Calculated properties

hybrid DFT (HSE06) gives an O vacancy near the interface of monoclinic HfO2(001) on amorphous SiO2 (2.0 Å into the amorphous SiO2 from interface 1, at a site bonded to 2 Si) (remark: one site in one model; a nearby site is lower; a lower state of another sort isn't counted; this method missed its lab check) a transition level above valence band of monoclinic HfO2 (+2/0) of 4.15 eV, a transition level below conduction band of monoclinic HfO2 (+2/0) of 1.54 eV, a transition level above valence band of amorphous SiO2 (+2/0) of 4.69 eV and a transition level below conduction band of amorphous SiO2 (+2/0) of 2.78 eV.